DFT results

Task: estimate the OFR2 result for TiW2Mo2C5 in P3m1.
Answer: DOS within ~0.2 eV of EF 0.341 states/eV per atom, spin polarization near the Fermi level 23.85 % and largest on-site spin moment 0.434 μB